First-principles data

When MgVO2 (Fd-3m, #227) is calculated with r²SCAN+U, the cV(298 K) is 0.707 kJ/(kg K).
When Sr4Mn3O8Cl2 (I4/mmm, #139) is calculated with r²SCAN+U+rVV10, the cV(298 K) is 0.493 kJ/(kg K).
When Ba2Sc2O5 (P4/mmm) is calculated with r²SCAN, the cV(298 K) is 0.422 kJ/(kg K).
When RhVO4 (Cmcm) is calculated with r²SCAN, the cV(298 K) is 0.485 kJ/(kg K).
We ran r²SCAN on La3WO6(BO3) (P63, #173) and found that its cV(298 K) is 0.343 kJ/(kg K).
We ran r²SCAN+rVV10 on P-phase copper(I) tetrathiomolybdate and found that its cV(298 K) is 0.438 kJ/(kg K).
We ran r²SCAN+U on olivine manganese orthogermanate and found that its cV(298 K) is 0.552 kJ/(kg K).
We ran r²SCAN on Sc2SeS2 (Immm) and found that its cV(298 K) is 0.488 kJ/(kg K).
When KLiS (P4/nmm, #129) is calculated with r²SCAN, the cV(298 K) is 0.866 kJ/(kg K).
We ran r²SCAN on TeSO4 (Cc, #9) and found that its cV(298 K) is 0.489 kJ/(kg K).
We ran r²SCAN+rVV10 on TlGdSe2 (R-3m) and found that its cV(298 K) is 0.188 kJ/(kg K).
We ran r²SCAN+rVV10 on CsTbCdTe3 (Cmcm, #63) and found that its cV(298 K) is 0.187 kJ/(kg K).